DFT results

Task: estimate the hybrid DFT (HSE06) result for a Ge vacancy near the interface of Al2O3 on Ge(001) (0.6 Å into the Ge from interface 1, the upper (001) face of Ge against Al2O3, at a site bonded to 2 Ge + 2 O) (remark: one site in one model; a metastable level; the defect moves or rebonds away from this site; its rebonding leaves an atom further out short of a bond; not converged with the cell's size; this method missed its lab check; includes rebonding).
Answer: vertical trap level ET − EV(Ge) for charge -4 → -3 0.71 eV and mass-weighted structural difference between the equilibrium geometries in charge states -3 and -4 8.9 amu^½ Å

Task: estimate the hybrid DFT (HSE06) result for a Ge vacancy near the interface of HfO2 on Ge(001) (7.5 Å into the Ge from interface 1, the upper (001) face of Ge against HfO2, at a site bonded to 4 Ge) (remark: one site in one model; one charge is only metastable; not converged with the cell's size; an unsure charge correction; this method missed its lab check).
Answer: vertical trap level ET − EV(Ge) for charge -3 → -4 1.13 eV, energy gained by relaxing the defect in charge state -4 from the geometry of charge state -3 0.14 eV, vertical trap level ET − EV(Ge) for charge -4 → -3 0.85 eV, energy gained by relaxing the defect in charge state -3 from the geometry of charge state -4 0.14 eV and mass-weighted structural difference between the equilibrium geometries in charge states -3 and -4 2.6 amu^½ Å